Computed values

| formula | space group | system | functional | result |
|---|---|---|---|---|
| Pb$_{2}$BiNbO$_{6}$ (lead bismuth niobium oxide) | No. 25 | - | PBE | hole mass (harmonic mean over directions) 1.347 m_e |
| ordered Ba₀.₅Sr₀.₅HfO₃ | R3m | at the lattice parameters of BaSrTi₂O₆ | rSCAN | hole mass (harmonic mean over directions) 1.124 m_e |
| Pb$_{2}$WTeO$_{8}$ | No. 82 | - | LAK | hole mass (harmonic mean over directions) 1.644 m_e |
| Sr$_{2}$HfTiO$_{6}$ (strontium hafnium titanium oxide) | No. 83 | -1.5% biaxial strain in the (001) plane | PBE | hole mass (harmonic mean over directions) 1.258 m_e; energy relative to the unstrained cell 5.839 meV/atom; mean in-plane stress, positive in tension -4.597 GPa |